First-principles data

1. gaseous IrH3⁻, doublet, anion of: iridium trihydride: ωB97X-D3(BJ) Hirshfeld charge on the Ir atom -0.48 e, least positive Hirshfeld charge on one H atom -0.26 e, most positive Hirshfeld charge on one H atom -0.13 e, Hirshfeld spin population on the Ir atom 1.00, lowest Hirshfeld spin population on one H atom 0.00, highest Hirshfeld spin population on one H atom 0.01
2. 2H-WSe2, substitutional Mo on the W site, 2H polytype, at the measured lattice, charge 0, atom: Se with 1 Mo at 2.52 Å and 2 W at 2.52 Å, 2.5 Å from the defect: r2SCAN meta-GGA Bader charge of Se (ground state) -0.53 e, change in the Bader charge of Se (from the perfect crystal) 0.01 e
3. dissociation of adsorbed SiI4 into SiI3* and I* on Si-terminated TaSi2(10-12): optB88-vdW//rev-vdW-DF2 (remark: not checked against measurements; the surface itself rearranges) reaction energy (each species adsorbed separately) -1.64 eV
4. 3C-SiC (F-43m, #216), substitutional Ge on the C site, charge state +2, 2 unpaired electrons, free-carrier scattering neglected, defect concentration 1 × 10²⁰ cm⁻³: PBEsol (partly with r²SCAN force constants) + T-matrix and Boltzmann transport (remark: the same calculation in r2SCAN missed its lab check on dopants that give free carriers; leaves out scattering by the defect's spin or reorientation; may not be converged in the phonon mesh; rough, as its electronic state depends on the k-points) lattice thermal conductivity at 300 K (with only the defect's mass change) 221 W/(m K)